Calculated properties

Formula, Space group, Case, Method, Remark, Result
antipolar orthorhombic (Pbca) ZrO2 with La on 6.25% of the cation sites and compensating vacancies on 1.56% of the O sites, -, "stress-free, one quasi-random Zr30La2O63 cell", r2SCAN, not checked against measurements, "shortest lattice parameter of the pseudocubic cell 5.075 Å; intermediate axis length of the pseudocubic unit cell 5.144 Å; max(a_pc, b_pc, c_pc) 5.298 Å"
MoO* → Mo* + O* on Mo(110), -, -, harmonic transition-state theory on RPBE//rev-vdW-DF2, -, decadic logarithm of the forward rate coefficient in s⁻¹ at 200 °C 11.0; decadic logarithm of the forward rate coefficient in s⁻¹ at 300 °C 11.2; decadic logarithm of the forward rate coefficient in s⁻¹ at 400 °C 11.4; base-10 logarithm of the per-site reverse rate constant in s⁻¹ at 300 °C and unit coverages 6.5
"polar orthorhombic (Pca2_1) HfO2, Sc on 6.25% of cation sites, compensating O vacancies on 1.56% of O sites, uncompensated O vacancies on 1.56% of O sites", -, "σ = 0, Hf30Sc2O62 SQS (one configuration), homogeneous P reversal through Pbcm, O anions traversing the metal planes", r2SCAN+rVV10, this method missed its lab check; real films switch at far lower fields, "intrinsic switching field from the maximum slope of the energy path, forward 17.8 MV/cm; intrinsic E_c from the steepest slope of the path (backward) 17.2 MV/cm"
solid W(C5H5)(CF3)(CO)3 (CF3 has SMILES F[C-](F)F), -, "molecular crystal, space group P1, 1 formula unit per primitive cell, hypothetical packing copied from the Mo analogue", PBE0-D4//rev-vdW-DF2, the same calculation in rev-vdW-DF2 missed its lab check on differences between like compounds, "static energy of sublimation ΔE_sub, phonons and molecular vibrations excluded 93.0 kJ/mol; heat of sublimation at 298 K 88.0 kJ/mol; D4 dispersion correction to the static sublimation energy 82.4 kJ/mol"
amorphous Si3N4 surface with 4.3 NH2 nm⁻² and 4.3 NH nm⁻², -, "reaction phenol → OPh* + H* (by O-H scission, opening one of the surface's Si-N bonds), in-plane cell area 1.16 nm²", r2SCAN+rVV10, not checked against measurements; its edge-sharing tetrahedra may be unusually reactive; one patch of a glass that a learned potential made; the slab has a lower form, "reaction energy before product desorption, relative to the separated reactants -1.45 eV"
CaAu2Si2, I4/mmm, r2SCAN structure, LAK, -, "a-axis ρ₀λ figure of merit in the constant-mean-free-path approximation 16.2 ×10⁻¹⁶ Ω m²; ρ₀λ product along c (constant mean free path approximation) 13.0 ×10⁻¹⁶ Ω m²; resistivity times electron mean free path (same λ for all states, from the directional mean of the conductivity) 15.0 ×10⁻¹⁶ Ω m²"
"hydroxylated ZrO2(-111) in the monoclinic phase, with 4.5 bridging OH/nm²", -, "reaction MoCl5 → MoCl4* + Cl* at a full inhibitor layer of bis(dimethylamino)dimethylsilane (bound by SiMe2(NMe2)2 + H* → SiC4H12N* + C2H7N; 2.3 per nm²), 1.33 nm² slab cell, gas phase at 10 Pa", transition-state theory on optB88-vdW//r2SCAN+rVV10, "not checked against measurements; from a constrained structure, not a true saddle; the reference layer relaxed to a lower form; with estimated vibrations", "log10 k_fwd (k_fwd in s⁻¹, adsorbed reactant) at 400 °C -17.1"
zinc-blende InP, F-43m, "B(In) center, neutral point defects, number density 1·10²⁰ cm⁻³", r2SCAN + T-matrix and Boltzmann transport, this method missed its lab check, relative decrease in lattice thermal conductivity κ_L at 300 K 60 %; excess thermal resistivity at 300 K 23 m K/kW
pseudomorphic Ru/Au(110), -, -, RPBE, the same calculation in r2SCAN+rVV10 missed its lab check on wetting, "ΔE per atom for adding monolayer 1 from unstrained bulk metal (< 0 for wetting) 2.04 eV; incremental formation energy per atom of layer 2 vs. unstrained bulk metal 0.59 eV; change in surface energy on adding the first monolayer, relative to the bulk metal 2.62 J m⁻²; −E_ads per atom for the first monolayer, relative to free atoms (positive = bound) 3.94 eV; energy cost per atom of placing the first monolayer in the second layer, with the substrate's top layer above it -0.52 eV"
"Mg and Zr co-doped wurtzite AlN (16.7% and 16.7% of cation sites, respectively)", -, "(0001) thin film under 0% biaxial strain, one quasirandom Al32Mg8Zr8N48 supercell", LDA, not checked against measurements, longitudinal wave velocity along the c axis at constant electric displacement 8.49 km/s
the reactant complex of the gas-phase abstraction RhH(CO)4 + H → Rh(CO)4 + H2, -, doublet, r2SCAN-D4//ωB97X-D3(BJ), not checked against measurements, H − H(separated reactants) at 298 K 0.1 kJ/mol
amorphous In-Ga-Zn oxide (In:Ga:Zn = 3:1:2), -, "Ga atom (bonded to 5 O; 3.82 Å from the defect) at an O vacancy holding one H (charge +1; as H on metal; the missing O was bonded to 3 In and 1 Zn; nearest metals Zn at 2.0 Å, In at 2.2 Å, In at 2.5 Å, In at 2.5 Å and In at 3.6 Å)", r2SCAN, such values missed their lab check; a learned potential made the glass, C_Q(⁷¹Ga) -13.6 MHz; quadrupolar asymmetry 0.19
isolated neutral Kr–Rh atom pair, -, "lowest electronic state found, head-on collision, vs. center-of-mass energy", scalar-relativistic r2SCAN, not checked against measurements, apsis of the collision at 1000 eV 0.652 Å; apsis of the collision at 3000 eV 0.4659 Å
gas-phase abstraction Cu(acac)2 + H → Cu(CH3C(O)CHC(CH2)O)(acac) + H2, -, acac: acetylacetonate, transition-state theory with Eckart tunneling on ωB97M-V//ωB97X-D3(BJ), not checked against measurements, "log10 per-collision reaction probability (HPL, 100 °C) -5.7; log10 per-collision reaction probability (HPL, 200 °C) -5.0; log10 per-collision reaction probability (HPL, 300 °C) -4.4; log10 per-collision reaction probability (HPL, 400 °C) -4.0"
pseudomorphic Ni/Au(110), -, -, rev-vdW-DF2, the same calculation in r2SCAN+rVV10 missed its lab check on wetting; the program warned about an electronic state; includes a change of the substrate itself; a form with a torn or sheared substrate is lower, "−E_ads per atom for the first monolayer, relative to free atoms (positive = bound) 4.16 eV"
Ti-doped Σ3 (111)[1-10] coherent twin grain boundary of fcc Rh, -, "solute in place of Rh, solute density per area 1.33 nm⁻²", r2SCAN, -, "shortest Ti-Rh contact 2.66 Å; QTAIM (Bader) atomic charge of the Ti solute 1.55 e; GB expansion along the plane normal, referenced to the clean GB 0.01 Å"